an intermediate of the gas-phase ligand exchange Rh(acac)(cod) + BH3 → RhH(cod) + BH2OC(CH3)(CHC(CH3)(O)), singlet, with both the old and the new bonds; acac: acetylacetonate, cod: 1,5-cyclooctadiene by PW6B95-D3(BJ)//ωB97X-D3(BJ) (remark: not checked against measurements) -> enthalpy change from the free reactants at 298 K -84.6 kJ mol⁻¹
an intermediate of the gas-phase ligand exchange Cu(iPr-amd) + AlCl3 → CuCl + Al(iPr-amd)Cl2, singlet, with both the old and the new bonds; iPr-amd: N,N'-diisopropylacetamidinate by PW6B95-D3(BJ)//ωB97X-D3(BJ) (remark: not checked against measurements) -> enthalpy change from the free reactants at 298 K -294.2 kJ mol⁻¹
reactant adduct in the vapor-phase ligand-exchange step ScBr₃ + Al(CH₃)₂Cl → ScBr₂Cl + Al(CH₃)₂Br, singlet by r²SCAN-D4//ωB97X-D3(BJ) (remark: not checked against measurements) -> enthalpy change from the free reactants at 298 K -129.8 kJ mol⁻¹
reaction intermediate of MoO₂I₂ + AlH₃ → MoH(O)₂I + AlH₂I (ligand exchange, gas phase), singlet, with both the old and the new bonds by ωB97M-V//ωB97X-D3(BJ) (remark: not checked against measurements) -> enthalpy change from the free reactants at 298 K -81.5 kJ mol⁻¹
post-reaction complex of the ligand exchange MoOF₄ + BH₃ → MoH(O)F₃ + BH₂F in the gas phase, singlet by r²SCAN-D4//ωB97X-D3(BJ) (remark: not checked against measurements) -> enthalpy change from the free reactants at 298 K -55.4 kJ mol⁻¹
pre-reaction complex of the gas-phase protolysis WOCl₄ + H₂O₂ → WO(OOH)Cl₃ + HCl, singlet by ωB97M-V//ωB97X-D3(BJ) (remark: not checked against measurements) -> enthalpy change from the free reactants at 298 K -59.9 kJ mol⁻¹
entrance-channel complex of the protolysis TiI₄(g) + CH₃CH(CH₃)OH(g) → Ti(CH₃CH(CH₃)O)I3(g) + HI(g), singlet by r²SCAN-D4//ωB97X-D3(BJ) (remark: not checked against measurements) -> enthalpy change from the free reactants at 298 K -42.7 kJ mol⁻¹
the reactant complex of the gas-phase reaction MoOCl4 + Si(OH)(OSiH3)3 → MoO(OSi(OSiH3)3)Cl3 + HCl, singlet; second reactant: a molecular model of a lone silanol; surface modeled: silica by PW6B95-D3(BJ)//ωB97X-D3(BJ) (remark: not checked against measurements) -> enthalpy change from the free reactants at 298 K -74.4 kJ mol⁻¹
post-reaction complex of the ligand exchange MoOF₄ + AlH₃ → MoH(O)F₃ + AlH₂F in the gas phase, singlet by ωB97M-V//ωB97X-D3(BJ) (ωB97X-V for some structures) (remark: not checked against measurements) -> enthalpy change from the free reactants at 298 K -243.4 kJ mol⁻¹
reaction intermediate of GaF₃ + Al(CH₃)₂Cl → GaClF₂ + Al(CH₃)₂F (ligand exchange, gas phase), singlet, with both the old and the new bonds by PW6B95-D3(BJ)//ωB97X-D3(BJ) (remark: not checked against measurements) -> enthalpy change from the free reactants at 298 K -187.7 kJ mol⁻¹
the reactant complex of the gas-phase ligand exchange Ta(CH3)3Cl2 + AlH3 → TaH(CH3)3Cl + AlH2Cl, singlet by PW6B95-D3(BJ)//ωB97X-D3(BJ) (remark: not checked against measurements) -> enthalpy change from the free reactants at 298 K -77.4 kJ mol⁻¹
reactant adduct in the vapor-phase ligand-exchange step MoOF₄ + Al(CH₃)₂Cl → MoOClF₃ + Al(CH₃)₂F, singlet by r²SCAN-D4//ωB97X-D3(BJ) (ωB97X-V for some structures) (remark: not checked against measurements) -> enthalpy change from the free reactants at 298 K -62.3 kJ mol⁻¹
an intermediate of the gas-phase ligand exchange TiF4 + AlI3 → TiF3I + AlFI2, singlet, with both the old and the new bonds by r²SCAN-D4//ωB97X-D3(BJ) (remark: not checked against measurements) -> enthalpy change from the free reactants at 298 K -65.8 kJ mol⁻¹
reactant complex of the gas-phase protolysis Cu(iPr-amd) + HCOOH → Cu(HCOO) + HiPr-amd, singlet; HiPr-amd: N,N'-diisopropylacetamidine, iPr-amd: N,N'-diisopropylacetamidinate by PW6B95-D3(BJ)//ωB97X-D3(BJ) (remark: not checked against measurements) -> enthalpy change from the free reactants at 298 K -69.3 kJ mol⁻¹
product complex of the gas-phase protolysis RhCp(CO)2 + CH3OH → Rh(CH3O)(CO)2 + CpH, singlet by ωB97M-V//ωB97X-D3(BJ) (remark: not checked against measurements) -> enthalpy change from the free reactants at 298 K 76.2 kJ mol⁻¹
post-reaction complex of the ligand exchange NbI₅ + Al(CH₃)₃ → Nb(CH₃)I₄ + Al(CH₃)₂I in the gas phase, singlet by ωB97M-V//ωB97X-D3(BJ) (remark: not checked against measurements) -> enthalpy change from the free reactants at 298 K -112.0 kJ mol⁻¹